With Hartree-Fock, we obtain for F5FrMnRb in Pmmm a magnetic moment of 0.0 μB per atom.
With DFT (PBEsol), we obtain for Al2In4NP5 in Pm a formation energy of -0.2 eV per atom.
Calculations on Al7CoNb2Ti2 in Imm2 with PBEsol+DMFT yield a largest lasting moment of a d shell in the paramagnet of 0.511 μB, a largest instantaneous moment of a d shell of 1.719 μB and a mass enhancement of the quasiparticles of 1.358.
Calculations on C4H6N6O3 in C2/c (+2.4% biaxial strain in the (001) plane, other dimensions held) with HSE06+D3 yield a calculated band gap of 3.6 eV.
With DFT (r2SCAN), we obtain for CrRh2S4 in Fd-3m a density of 5.188 g/cm³, a mean distance to the nearest neighbour of 2.364 Å, a lattice constant a of 9.961 Å and a mean distance from the Cr site to its 4 nearest neighbours of 2.357 Å.
With DFT (PBEsol), we obtain for CoIr6Ru in P4/mmm a density of states within about 0.4 eV of the Fermi level of 1.067 states/eV per atom.
With SevenNet-0+D3(BJ) (machine-learned potential), we obtain for Al2AuCuTe4 in I-4 (under 2 GPa pressure) a volume of 27 Å³ per atom.
With DFT (PBEsol), we obtain for Nb6PbTi in Amm2 a density of states within about 0.2 eV of the Fermi level of 1.029 states/eV per atom.
With r2SCAN+SOC, we obtain for Pd8SbP2 in C2/m (+0.75% biaxial strain in the (100) plane) a density of states within about 0.4 eV of the Fermi level of 0.376 states/eV per atom.
With DFT (PBEsol), we obtain for CdF8Mg3 in Cmmm (biaxial ε_∥ = +1.5%, (100) plane) an energy relative to the unstrained cell of 2.829 meV/atom and a mean in-plane stress, positive in tension of 3.010 GPa.
Calculations on C3H6N6O5 in P21/c with TM (remark: doubtful) yield a hole mass (harmonic mean over directions) of 7.550 m_e.
With SOGGA, we obtain for Nb5Ni in Cmmm (uniaxially strained by -2% along [001]) a density of states within about 0.2 eV of the Fermi level of 1.026 states/eV per atom.
With GFN1-xTB (tight binding), we obtain for B4N2PSb in Cm (biaxial ε_∥ = -3%, (100) plane) a density of states within about 0.2 eV of the Fermi level of 0.088 states/eV per atom, an energy relative to the unstrained cell of 24.41 meV/atom and a mean in-plane stress, positive in tension of -12.53 GPa.
With hybrid DFT (HSE06), we obtain for SSeTe2Zn4 in C2 a volume of 25 Å³ per atom.
With rev-vdW-DF2, we obtain for Br2Cl4Pb3 in P-3m1 a formation energy of -1.2 eV per atom.
With r2SCAN+D3(BJ), we obtain for C6H14O5 in C2 (remark: doubtful) an electron effective mass of 3.08 electron masses.